According to r²SCAN+D4, the (10-1) surface plane of C6N4 (tetracyanoethylene) (space group P21/c, monoclinic) has a surface formation energy of 0.1 J/m^2.
At the r²SCAN level, the (118) surface plane of Zn4BeS5 (space group I-4m2, tetragonal) shows a surface formation energy of 0.7 J/m^2.
According to PBEsol, the (211) surface plane of Ta2CrB2 (space group P4/mbm, tetragonal) (no spin) has a surface formation energy of 3.9 J/m^2.
According to r²SCAN, the (041) surface plane of Mn2FeB2 (space group Cmmm, orthorhombic) has a surface formation energy of 2.7 J/m^2.
According to r²SCAN+rVV10, the (10-1) surface plane of AsTeBr (space group C2/m, monoclinic) has a surface formation energy of 0.3 J/m^2.
According to r²SCAN+rVV10, the (111) surface of TlSeS (space group C2) (remark: may be polar) has a surface formation energy of 0.3 J/m^2.
At the r²SCAN level, the (310) surface of FeNi5 (space group C2/m) shows a surface formation energy of 2.2 J/m^2.
At the r²SCAN+rVV10 level, the (210) surface plane of As16S17 (space group P2, monoclinic) shows a surface formation energy of 0.2 J/m^2.
According to r²SCAN, the (203) surface plane of Mn4Al5 (space group C2/m, monoclinic) has a surface formation energy of 1.6 J/m^2.
At the r²SCAN level, the (001) surface plane of Mn2CoIn (space group Imm2, orthorhombic) shows a surface formation energy of 1.5 J/m^2.
At the r²SCAN level, the (100) surface plane of MnFeB (space group C2/m, monoclinic) shows a surface formation energy of 2.3 J/m^2.
According to r²SCAN, the (001) surface of GdNi2P2 (space group I4/mmm) has a surface formation energy of 1.4 J/m^2.
According to r²SCAN, the (11-22) surface of Zr5Sb4 (space group P63/mcm) has a surface formation energy of 0.9 J/m^2.
At the r²SCAN level, the (114) surface plane of ScPt7Si2 (space group I4/mmm, tetragonal) shows a surface formation energy of 1.9 J/m^2.
According to r²SCAN, the (111) surface of Co2AlGe (space group Fm-3m) has a surface formation energy of 1.9 J/m^2.
At the r²SCAN level, the (112) surface plane of gamma-trititanium pentoxide (space group C2/c, monoclinic) shows a surface formation energy of 1.3 J/m^2.
At the r²SCAN level, the (10-10) surface of Zr5Al3N (space group P63/mcm) shows a surface formation energy of 1.7 J/m^2.
At the r²SCAN level, the (10-11) surface plane of Ba3CrN3 (space group P63/m, hexagonal) (no spin) shows a surface formation energy of 0.6 J/m^2.
At the r²SCAN level, the (100) surface of CaGa2SnN4 (space group I-42m) shows a surface formation energy of 1.4 J/m^2.
At the r²SCAN level, the (01-12) surface plane of Sc3Ni8Ag (space group R3m, rhombohedral) shows a surface formation energy of 2.1 J/m^2.
According to r²SCAN, the (111) surface plane of CrB-type niobium monoboride (space group Cmcm, orthorhombic) has a surface formation energy of 3.1 J/m^2.
According to r²SCAN+rVV10, the (110) surface plane of TlSe-type thallium indium disulfide (remark: may be polar) has a surface formation energy of 0.8 J/m^2.
According to r²SCAN, the (011) surface plane of ZnBeSi2N4 (space group Pc, monoclinic) (remark: may be polar) has a surface formation energy of 2.2 J/m^2.
According to r²SCAN, the (151) surface plane of ZrIr (space group Cmcm, orthorhombic) has a surface formation energy of 1.9 J/m^2.
According to r²SCAN+rVV10, the (106) surface plane of CuMgInTe3 (space group I-42d, tetragonal) has a surface formation energy of 0.5 J/m^2.
At the r²SCAN level, the (110) surface plane of Nb4CoSi (space group P4/mcc, tetragonal) (no spin) shows a surface formation energy of 2.7 J/m^2.
At the r²SCAN level, the (20-21) surface of Ta2AlC MAX phase (space group P63/mmc) shows a surface formation energy of 2.4 J/m^2.
At the r²SCAN+rVV10 level, the (101) surface plane of CuScSe2 (space group Pnma, orthorhombic) shows a surface formation energy of 0.6 J/m^2.
At the r²SCAN+rVV10 level, the (21-34) surface of NaBiSe2 (space group R-3m) shows a surface formation energy of 0.5 J/m^2.
According to r²SCAN+rVV10, the (110) surface of AgHg2GaTe4 (space group I-42m) has a surface formation energy of 0.3 J/m^2.
According to r²SCAN, the (112) surface of Ti6MnRu5 (space group Immm) (no spin) has a surface formation energy of 3.1 J/m^2.
At the r²SCAN+rVV10 level, the (010) surface plane of SbSe2 (space group C2/m, monoclinic) shows a surface formation energy of 0.3 J/m^2.